Computed values

WSSe/MoSe₂ heterobilayer
functional: r2SCAN+rVV10 with HSE06 band edges
conduction band lineup (WSSe measured from MoSe₂): 0.492 eV

ZrSe2 on MoSSe
functional: r2SCAN+rVV10 with HSE06 band edges
conduction band lineup (ZrSe₂ measured from MoSSe): -1.22 eV

In2Se3-up/GaS heterobilayer
functional: r2SCAN+rVV10 with HSE06 band edges
conduction band lineup (In₂Se₃-up measured from GaS): -1.83 eV

PdS₂/MoSTe heterobilayer
functional: r2SCAN+rVV10 with HSE06 band edges
conduction band lineup (PdS₂ measured from MoSTe): -0.677 eV

GeI₂/phosphorene heterobilayer
functional: r2SCAN+rVV10 with HSE06 band edges
conduction band lineup (GeI₂ measured from phosphorene): 0.228 eV

MoTeS on ZrSe2
functional: r2SCAN+rVV10 with HSE06 band edges
conduction band lineup (MoTeS measured from ZrSe₂): 0.173 eV

MoS₂/HfNBr heterobilayer
functional: r2SCAN+rVV10 with HSE06 band edges
conduction band lineup (MoS₂ measured from HfNBr): -0.145 eV

HfS2 on MoTe2
functional: r2SCAN+rVV10 with HSE06 band edges
conduction band lineup (HfS₂ measured from MoTe₂): -1.04 eV